DFT results

According to DFT (r2SCAN), the (20-23) surface of InZr3N2 in P63/mmc has an E<sub>surf</sub> of 1.69 J/m2. At the r2SCAN+rVV10 level, a (0 1 1) slab of MnZn<sub>3</sub>Hg<sub>8</sub>Te<sub>12</sub> in P1, No. 1 shows an E<sub>surf</sub> of 0.30 J/m2. According to DFT (r2SCAN), a (21-30) slab of MgZn2-type Ni<sub>2</sub>U has an E<sub>surf</sub> of 2.02 J/m2. At the DFT (r2SCAN) level, a (0 1 1) slab of Al<sub>4</sub>Ir<sub>3</sub> in Pnma, No. 62 shows an E<sub>surf</sub> of 1.69 J/m2.